With r2SCAN+rVV10+SOC, we obtain for PbSiTe3 (P-31m) an energy of formation of -0.2 eV/atom.